## Fe5Ni4 (space group I4/mmm)
DFT-r2SCAN results
volume: 11.3 Å³/atom

## cubic Ni₃Si (trinickel silicide) (space group Pm-3m, no. 221)
DFT-r2SCAN results
volume: 10.4 Å³/atom

## tetragonal Ta-Fe-Ga compound Ta₄FeGa (space group P4/mcc, no. 124)
DFT-r2SCAN results
volume: 16.4 Å³/atom

## Sr3Al2As4 (space group C2/c)
r²SCAN+rVV10 results
volume: 26.6 Å³/atom